First-principles data

* alpha-tin monoxide, Cr in an interstitial position (Cr_i): HSE06 (remark: an unsure finite-size correction; a lower state may be missing; less sure for a partly filled d or f shell; this method missed its lab check) donor ionization energy (+1/0) 0.01 eV
* interstitial O in amorphous In-Zn oxide (In:Zn = 1:3), at a site where it rests at charge 0 as a peroxide ion, with O bonded to Zn at 1.98 Å, Zn at 2.04 Å, Zn at 2.42 Å, and O bonded to Zn at 1.98 Å, Zn at 2.04 Å: HSE06 (relaxed in HSE06) (remark: a learned potential made the glass; not checked against measurements, and a related check on crystals missed; one site in one model; includes a lasting rearrangement of the glass) Ec − ε(0/-1) 0.06 eV, Ec − ε(-1/-2) 1.05 eV, ε(0/-2) − Ev 1.58 eV, acceptor ionization energy (0/-1) 2.07 eV
* a-InGaZnO4:O_i, at a site where it rests at charge 0 as a peroxide ion, with O bonded to Ga at 2.04 Å, Zn at 2.16 Å, In at 2.27 Å, and O bonded to Ga at 2.06 Å, Ga at 2.15 Å, In at 2.42 Å: HSE06 (remark: a learned potential made the glass; not checked against measurements, and a related check on crystals missed; the RPA puts such levels lower in energy; one site in one model; includes a lasting rearrangement of the glass) Ec − ε(0/-2) 0.99 eV
* oxygen interstitial (O_i) in a-In-Ga-Zn-O with In:Ga:Zn = 2:1:1, at a site where it rests at charge 0 as a peroxide ion, with O bonded to Ga at 2.01 Å, In at 2.18 Å, and O bonded to In at 2.20 Å, In at 2.21 Å, In at 2.60 Å: HSE06 (relaxed in HSE06) (remark: a learned potential made the glass; not checked against measurements, and a related check on crystals missed; one site in one model; includes a lasting rearrangement of the glass) Ec − ε(-1/-2) 1.29 eV, ε(0/-2) − Ev 1.67 eV, ε(-1/-2) − Ev 1.23 eV
* H interstitial in amorphous Sn-Zn-O (Sn:Zn = 1:1), 155-atom sample no. 1: HISS (remark: a learned potential made the glass; not checked against measurements) (+1/-1) transition level below the conduction band minimum (most stable site for each charge state, hydride only for charge -1) -0.79 eV, depth of the thermodynamic transition level ε(+1/-1) below the CBM, using the most stable site for each charge -0.28 eV
* intact O2 molecule in the interstitial space of amorphous In–Ga–Zn oxide (In/Ga/Zn = 5/1/6), at a site beside a void where it rests at charge 0 as a triplet O2 molecule, with O bonded to no metal, and O bonded to Zn at 2.32 Å: HSE06 (remark: a learned potential made the glass; not checked against measurements, and a related check on crystals missed; one site in one model; includes a lasting rearrangement of the glass) Ec − ε(-1/-2) 0.39 eV
* N on O's site in amorphous In-Zn oxide (In:Zn = 1:5), at an O site originally bonded to Zn at 2.08 Å, Zn at 2.08 Å, In at 2.20 Å, In at 2.31 Å: HISS (remark: a learned potential made the glass; not checked against measurements, and a related check on crystals missed; one site in one model; includes a lasting rearrangement of the glass) Ec − ε(+1/-1) 0.97 eV
* O-site vacancy in amorphous quaternary In–Ga–Zn–O, In:Ga:Zn = 2:1:2, mean over samples: DD-PBE0 (remark: a learned potential made the glass; not checked against measurements) depth of the thermodynamic transition level ε(+2/0) below the CBM, using the most stable site for each charge 0.05 eV
* a-SnO2:H_i, 156-atom sample no. 6: DD-PBE0 (remark: a learned potential made the glass; not checked against measurements) (+1/-1) transition level below the conduction band minimum (most stable site for each charge state, hydride only for charge -1) -0.87 eV, depth of the thermodynamic transition level ε(+1/-1) below the CBM, using the most stable site for each charge -0.22 eV
* F on O's site in amorphous Ga-Zn oxide (Ga:Zn = 2:1), at an O site originally bonded to Ga at 1.82 Å, Ga at 1.95 Å, Zn at 1.98 Å: HISS (remark: a learned potential made the glass; not checked against measurements; one site in one model; includes a lasting rearrangement of the glass) Ec − ε(+1/-1) 0.16 eV
* alpha-quartz germania in No. 152, substitutional Ru impurity at the Ge site (RuGe): DD-RSH-CAM (remark: less sure for a partly filled d or f shell; the host's gap may be too wide) Ec − ε(-1/-3) 0.55 eV
* hydrogen interstitial (H_i) in a-In-Ga-Sn-O with In:Ga:Sn = 4:1:1, 155-atom sample no. 3: r²SCAN (remark: a learned potential made the glass; not checked against measurements; the RPA puts such levels lower in energy) (+1/-1) transition level below the conduction band minimum (most stable site for each charge state, hydride only for charge -1) -1.43 eV
* O interstitial in amorphous Ga-Zn-O (Ga:Zn = 1:5), at a site where it rests at charge 0 as a peroxide ion, with O bonded to Zn at 2.02 Å, Zn at 2.03 Å, Zn at 2.10 Å, and O bonded to Zn at 1.96 Å, Zn at 2.16 Å: HSE06 (relaxed in HSE06) (remark: a learned potential made the glass; not checked against measurements, and a related check on crystals missed; one site in one model; includes a lasting rearrangement of the glass) Ec − ε(0/-1) 0.85 eV, acceptor ionization energy (0/-1) 1.67 eV
* O interstitial in amorphous Ga-Zn-O (Ga:Zn = 1:2), at a site where it rests at charge 0 as a peroxide ion, with O bonded to Ga at 1.89 Å, Zn at 1.98 Å, and O bonded to Zn at 1.96 Å, Zn at 1.98 Å: HSE06 (remark: a learned potential made the glass; not checked against measurements, and a related check on crystals missed; a single hole may be bound too weakly; one site in one model; includes a lasting rearrangement of the glass; a lower form of another sort isn't counted) Ec − ε(-1/-2) 1.85 eV, ε(-1/-2) − Ev 1.07 eV
* H interstitial in amorphous In-Sn-O (In:Sn = 9:1), 153-atom sample no. 4: r²SCAN (remark: a learned potential made the glass; not checked against measurements; the RPA puts such levels lower in energy) (+1/-1) transition level below the conduction band minimum (most stable site for each charge state, hydride only for charge -1) -1.45 eV, depth of the thermodynamic transition level ε(+1/-1) below the CBM, using the most stable site for each charge -1.25 eV
* interstitial H in amorphous In2O3 (in cells of 150 atoms), 150-atom sample no. 5: DD-PBE0 (remark: a learned potential made the glass; not checked against measurements) (+1/-1) transition level below the conduction band minimum (most stable site for each charge state, hydride only for charge -1) -1.31 eV, depth of the thermodynamic transition level ε(+1/-1) below the CBM, using the most stable site for each charge -1.12 eV
* HZO (HfZrO4) in No. 65, substitutional Ti impurity at the Zr site (TiZr): HSE06 (remark: less sure for a partly filled d or f shell; a charge may not be stable; the carriers may be the host's own; the host's gap may be too narrow; this method missed its lab check) Ec − ε(-1/-2) 0.22 eV
* Zn-on-B substitutional defect paired with a neighbouring H adatom in unsupported monolayer h-BN: rev-vdW-DF2 (remark: the conduction band edge is a weakly bound state; such values missed their lab check) Ec − ε(0/-1) 1.02 eV, Ec − ε(-1/-2) -0.82 eV
* tetragonal BTO, substitutional H impurity at the O site (HO), on the 1b site with 2 Ti neighbours at a mean 2.05 Å: HSE06 (remark: the perfect host is probably unstable at 0 K; the host's gap is unsure; this method missed its lab check) donor ionization energy (+1/0) 0.23 eV
* intact O2 molecule in the interstitial space of amorphous In–Ga–Zn oxide (In/Ga/Zn = 2/1/3), at a site beside a void where it rests at charge 0 as a triplet O2 molecule, with O bonded to Zn at 2.28 Å, and O bonded to Zn at 2.19 Å: DD-PBE0 (remark: a learned potential made the glass; not checked against measurements, and a related check on crystals missed; one site in one model) Ec − ε(-1/-2) 0.83 eV
* Si2ON2 in Cmc21, Bi on Si's site: HSE06 (remark: spin-orbit coupling matters here, and is left out; the host's gap may be too narrow; this method missed its lab check) Ec − ε(-3/-4) 0.70 eV
* interstitial H in amorphous In-W-Zn oxide (In:W:Zn = 3:1:2), mean over samples: DD-PBE0 (remark: a learned potential made the glass; not checked against measurements; single trapped electrons weren't searched, and may be lower in hybrids) (+1/-1) transition level below the conduction band minimum (most stable site for each charge state, hydride only for charge -1) -0.01 eV, depth of the thermodynamic transition level ε(+1/-1) below the CBM, using the most stable site for each charge 0.44 eV